DFT results

[r2SCAN] cubic AlCo (Pm-3m), biaxial tension, εxx = εyy, σzz = 0, z ⊥ (111) (remark: run without spin, though a magnetic state lies lower at the highest stress): length of the most stretched Co–Al bond at 0% biaxial strain = 2.442 angstrom, length of the most stretched Co–Al bond at 0.8% biaxial strain = 2.458 angstrom, length of the most stretched Co–Al bond at 2% biaxial strain = 2.483 angstrom, length of the most stretched Co–Al bond at 4% biaxial strain = 2.525 angstrom, length of the most stretched Co–Al bond at 6% biaxial strain = 2.568 angstrom, length of the most stretched Co–Al bond at 8% biaxial strain = 2.610 angstrom